r2SCAN run on AgIrCaBaN [Imma] finished: average distance between Ca and its 2 nearest neighbours = 2.610 Å